DFT results

DFT-PBE gives zinc metagermanate ilmenite a calculated band gap of 2.4 eV.

SevenNet-0 (machine-learned potential) gives In2Al2P3As (R3m) (-1.2% biaxial strain in the (0001) plane) a volume of 24 Å³ per atom.

DFT-PBEsol predicts that a two-dimensional crystal of ordered W0.5Mo0.5S2 has an ionization potential of 5.8 eV.

DFT (LDA) predicts that Sc2InAlN4 (P2/m) has a formation energy of -1.5 eV per atom.